DFT results

DFT (r2SCAN) run on hexagonal Al3Ni2Y (P6/mmm, hexagonal) finished: formation energy = -0.69 eV per atom
DFT (r2SCAN) run on tetragonal AlZn2Ta (P4/mmm, tetragonal) finished: shear modulus = 94.8 GPa, Young's modulus = 234 GPa, Poisson ratio = 0.23, density = 9.43 g/cm³, hydrostatic bulk modulus = 145 GPa, universal anisotropy index = 0.04
DFT (r2SCAN) run on Ni3RhPt2 (P4/mmm) finished: site moments (Rh) = 0.99 μB, site moments (Pt) = 0.36 μB
DFT (r2SCAN) run on tetragonal Pt2La2Sb (P4/mbm, tetragonal) finished: shear modulus = 26.7 GPa, Young's modulus = 73.0 GPa, Poisson ratio = 0.37, density = 10.6 g/cm³, hydrostatic bulk modulus = 91.3 GPa, universal anisotropy index = 0.13
DFT (r2SCAN) run on tetragonal Zr5Sc4 (I4/mmm, tetragonal) finished: reflectance (450 nm) = 51 %, reflectance (550 nm) = 50 %, reflectance (633 nm) = 57 %, reflectance (650 nm) = 58 %
DFT (r2SCAN) run on MgMnIn4S8 (R3m) finished: volume = 22.4 Å³ per atom
DFT (r2SCAN) run on orthorhombic Zr5C4O (Immm, orthorhombic) finished: mean Bader charge (Zr) = 1.98 e, mean Bader charge (C) = -2.11 e, mean Bader charge (O) = -1.48 e
DFT (r2SCAN) run on HfFe4B2 (P42/mnm) finished: nearest neighbours (Fe–B) = 2.13 Å, nearest neighbours (Hf–B) = 2.60 Å
DFT (r2SCAN) run on cubic RuHfSb (F-43m, cubic) finished: electrons per atom (filled shells, Hf 5d) = 2.8, band centre from the Fermi level (filled shells, Hf 5d) = -2.02 eV, electrons per atom (filled shells, Ru 4d) = 7.6, band centre from the Fermi level (filled shells, Ru 4d) = -1.95 eV, electrons per atom (filled shells, Sb 5s) = 1.5, band centre from the Fermi level (filled shells, Sb 5s) = -9.88 eV
r²SCAN+rVV10 run on trigonal YbSiCl (P-3m1, trigonal) finished: states at Fermi level with spin-orbit coupling = 0.82 per eV per atom
DFT (r2SCAN) run on hexagonal AlInTi4C2 (P-6m2, hexagonal) finished: resistivity times mean free path along worst axis = 79.1 ×10⁻¹⁶ Ω m²
DFT (r2SCAN) run on trigonal CuCoSb2 (P-3m1, trigonal) finished: log moment slope with log volume = 16.9, hydrostatic bulk modulus = 104 GPa
DFT (r2SCAN) run on Sr2ZnIn7 (P-4m2) finished: interband ε2 (3 eV) = 16, interband ε2 (5 eV) = 3.4
r²SCAN+rVV10 run on orthorhombic Sn3SrSb4 (Pnma, orthorhombic) finished: interband ε2 (0.5 eV) = 3.0, interband ε2 (0.75 eV) = 4.6, interband ε2 (1 eV) = 6.5, interband ε2 (1.25 eV) = 9.4, interband ε2 (1.5 eV) = 11, interband ε2 (2 eV) = 21
DFT (r2SCAN) run on rhombohedral Fe9Mo2Sc (R-3m, rhombohedral) finished: volume = 13.2 Å³ per atom
DFT (r2SCAN) run on RuZn2Al (Immm) finished: reflectance (450 nm) = 41 %, reflectance (550 nm) = 47 %, reflectance (633 nm) = 49 %, reflectance (650 nm) = 49 %
DFT (r2SCAN) run on orthorhombic Ir3Co2Fe3 (Pmmm, orthorhombic) finished: site moments (Co) = 2.09 μB
DFT (r2SCAN) run on orthorhombic Zr3SiN (Cmcm, orthorhombic) finished: nearest neighbours (Zr–N) = 2.25 Å, nearest neighbours (Zr–Si) = 2.71 Å
DFT (r2SCAN) run on hexagonal Rh4LaB (P6/mmm, hexagonal) finished: states at the Fermi level = 0.99 per eV per atom
hybrid DFT (HSE06) run on MnInF6 (P-1) finished: calculated least direct gap = 3.46 eV
r²SCAN+rVV10 run on triclinic Hg2CuKBr6 (P1, triclinic) finished: mean Bader basin volume (K) = 22.2 Å³, mean Bader basin volume (Cu) = 15.8 Å³, mean Bader basin volume (Hg) = 25.8 Å³, mean Bader basin volume (Br) = 37.6 Å³
DFT (r2SCAN) run on orthorhombic AlIrCoY2 (Imm2, orthorhombic) finished: log moment slope with log volume = 2.56, hydrostatic bulk modulus = 107 GPa
DFT (r2SCAN) run on tetragonal CuPtPdNi (I-4m2, tetragonal) finished: mean Bader charge (Ni) = 0.40 e, mean Bader charge (Pd) = -0.17 e, mean Bader charge (Pt) = -0.55 e, mean Bader charge (Cu) = 0.32 e
DFT (r2SCAN) run on MgHf4InN2 (P-6m2) finished: permittivity at 633 nm (ε1) = 1.8, permittivity at 633 nm (ε2) = 17